DFT results

crystal & space group & system & method & remark & substitution energy [eV] \\
\hline
Ru$_2$ZnAl$_3$ & P4/mmm, no. 123 & Li$_{Zn}$, site fraction 1/4 & r²SCAN & - & -0.06 \\
Cu3NbS3Se & R3m & Co substituting for Cu, 1 in 12 & TM & doubtful: it includes the strain energy of another functional's geometry & 0.34 \\
LaCu$_2$Al$_3$ & P6/mmm, no. 191 & Co$_{Cu}$, site fraction 1/18 & r2SCAN+rVV10 & - & 0.29 \\
Ga$_7$Al$_3$ & P-1, no. 2 & Ge$_{Ga}$ (site 4 of 4), site fraction 1/28 & r²SCAN & doubtful: it includes the strain energy of another functional's geometry & 0.42 \\
γ-MoC & - & Sb$_{Mo}$, site fraction 1/18 & PBEsol & - & 5.73 \\
LiCoSO4F & P-1 & Mn substituting for Co (site 1 of 2), 1 in 4 & HSE06 & - & -1.01 \\
Sr5Bi2O2 & P4/mmm & Ca substituting for Sr (14-fold site), 1 in 20 & PBEsol+D3 & - & -0.17 \\
Mo$_2$SeTe$_3$ & P1, no. 1 & I$_{Se}$ (site 1 of 2), site fraction 1/4 & MACE-MPA-0 (machine-learned potential) & doubtful: it includes the strain energy of another functional's geometry & 0.93 \\
Ga2AlN2P & P63mc & Sb substituting for P, 1 in 6 & PBEsol & - & 2.47 \\
SrYCuS$_3$ & Cmcm, no. 63 & Cd$_{Y}$, site fraction 1/6 & PBEsol & - & 5.24 \\
NiAs-type AlP & P6$_3$/mmc, no. 194 & Te$_{P}$, site fraction 1/18 & r²SCAN & doubtful & 0.59 \\
rhombohedral RbK₂Ag₃Sb₂ & R3̄m & substitutional Zn impurity at the Ag site, 1 out of 12 & r²SCAN & doubtful & 0.76 \\